DFT results

BiInS2 in P2_1/m by the RPA on formation and cohesion (on PBEsol's orbitals) → atomisation energy per atom within the random phase approximation (RPA) 3.06 eV atom⁻¹, formation energy in the random phase approximation -0.50 eV atom⁻¹
Zr5Pb in P-62m by r2SCAN meta-GGA → cell volume per atom 23 Å³ per atom
PdPtAg2 in R-3m by r2SCAN meta-GGA → enthalpy of formation -0.1 eV atom⁻¹
EuPd3Si2 in P6/mmm by DFT (PBE) → cell volume per atom 18 Å³ per atom
CaBiO2I in I4mm by r2SCAN meta-GGA → enthalpy of formation -2.0 eV atom⁻¹
Na5Au13 in R3m by r2SCAN meta-GGA → bulk modulus B 83 GPa
Zn2BeMoN4 in Pmn21 by HSE06 hybrid DFT → calculated direct gap Eg^dir 3.51 eV, calculated density 5.54 g cm⁻³, energy relative to competing phases 56 meV/atom
RbGaTe2 in C2/c by r2SCAN+rVV10 → calculated density 4.55 g cm⁻³, energy relative to competing phases 35 meV/atom, atomisation energy per atom 3.03 eV atom⁻¹
CaCo4B4 in P4_2/n by r2SCAN meta-GGA → bulk modulus B 209 GPa
Sr3Fe4O8Cl2 in R-3 by DFT (PBE) → calculated density 3.80 g cm⁻³, energy relative to competing phases -30 meV/atom, atomisation energy per atom 5.03 eV atom⁻¹
DyPtCuGe2 in I-4m2 by DFT (PBE) → G 39 GPa, E 105 GPa
NaCaSbO4 in P2_1 by r2SCAN meta-GGA → magnetic moment per atom 0.0 μB/atom
NiIrZnGa in R3m by r2SCAN meta-GGA → magnetic moment per atom 0.0 μB/atom
YHfTaO6 in P312 by DFT (PBE) → enthalpy of formation -3.3 eV atom⁻¹
CoO(OH) in Pmn21 by r2SCAN+rVV10 → magnetic moment per atom 0.0 μB/atom
CsMoF4 in C2 by r2SCAN meta-GGA → max. atomic moment 1.18 Bohr magnetons, magnetization 0.00 T, energy advantage of parallel spin alignment over the best alternative arrangement -179 meV per magnetic atom